CaScSb2 in I4/mmm by PBEsol → density of electronic states g(E) within roughly 0.2 eV on either side of the Fermi level 0.805 states/eV per atom, VRH shear modulus G 22.59 GPa, modulus of elasticity (Hill average) 56.97 GPa, single-crystal elastic constant C11 66.21 GPa, single-crystal elastic constant C12 32.87 GPa, single-crystal elastic constant C13 24.33 GPa
L10 RhTi, +1% (001) biaxial strain by HSE06 → theoretical bandgap 0.00 eV; vs observed: unstrained RhTi (phase not stated): band gap 0 eV (a metal, no gap)
C4O6 in P21/c by rVV10 → formation energy -0.80 eV/atom
intermetallic CrRh6Ru in P4/mmm by SevenNet-l3i5 (machine-learned potential) → atomic volume 14.0 Å³/atom
intermetallic MoWCo4Ni2 in Cmmm, -1.2% (010) biaxial strain by HSE06 → atomic volume 11.1 Å³/atom
boron subphosphide in R-3m by HSE06@PBE → theoretical bandgap 3.25 eV; vs observed: band gap 3.4 eV (rhombohedral, 298 K, indirect)
HfSnO4 (hafnium tin oxide) in Pmn21, +3% strain applied along the [001] axis by HSE06@PBE → theoretical lowest direct band-gap energy E_dir 4.063 eV
Sb4SeTe5 in Imm2, at 1.5 GPa by r²SCAN → longest center-to-vertex distance in the Se coordination polyhedron 3.134 angstrom, ΔV/V -3.166 %
Sn4Ge5Si5 in R3m, -1% (0001) biaxial strain by r²SCAN → atomic volume 24.7 Å³/atom
C3H6N8 in P-1, at 2 GPa by HLE17 → theoretical bandgap 4.28 eV
Ti5Pt4NiGe5 (titanium platinum nickel germanide) in R3m, at 1.5 GPa by r²SCAN → average electron effective mass 2.36 mₑ
SrMoF6 in Fm-3m by PBEsol → density of electronic states g(E) within roughly 0.2 eV on either side of the Fermi level 0.960 states/eV per atom, degree of spin polarisation around EF 100 %, VRH shear modulus G 18.57 GPa, modulus of elasticity (Hill average) 49.82 GPa, single-crystal elastic constant C11 137.1 GPa, single-crystal elastic constant C12 10.07 GPa
H2HgF4 in C2/m by SCAN0 → theoretical lowest direct band-gap energy E_dir 6.056 eV
intermetallic Sr2LiAl7 in P-4m2 by PBEsol → atomic volume 21.9 Å³/atom
Ca2SnI6 in R-3m by PBE0 → theoretical lowest direct band-gap energy E_dir 3.497 eV
Ag2Li2RhO4 in C2/m by SevenNet-l3i5 (machine-learned potential) → wavenumber of the lowest-lying optical phonon at the Brillouin zone centre (negative if imaginary) 65.95 cm^-1
MgLa2ZrO6 in R-3, +1.5% biaxial strain in the (0001) plane by HSE06 → lattice strain perpendicular to the (0001) planes -0.913 %
ZnV2O4 (zinc vanadium oxide) in R3m, treated as non-magnetic by vdW-DF2 (remark: doubtful: it includes the strain energy of another functional's geometry) → ΔE with respect to the FM-initialized state 305.0 meV per V atom
IrCr2SbO8 in Cmmm, +0.75% uniaxial strain along [001] by r²SCAN (remark: doubtful) → atomic volume 10.5 Å³/atom
RuN3O3I in P63mc, lattice parameters set to RuN3O3Br values by LAK → theoretical lowest direct band-gap energy E_dir 1.085 eV
Hf4CoP (hafnium cobalt phosphide) in P4/mcc, -2.25% strain applied along the [001] axis by PBEsol (remark: doubtful) → strain energy per atom 5.344 meV atom⁻¹
BiPt2SbAs2 in P21 by LDA → density of electronic states g(E) within roughly 0.4 eV on either side of the Fermi level 0.205 states/eV per atom
intermetallic Hf4MnRu in Pmmn by PET-OMat-S (machine-learned potential) → wavenumber of the lowest-lying optical phonon at the Brillouin zone centre (negative if imaginary) 48.75 cm^-1
SnPb3SeTe2S in Pmm2, +0.8% (001) biaxial strain by PBEsol → atomic volume 30.0 Å³/atom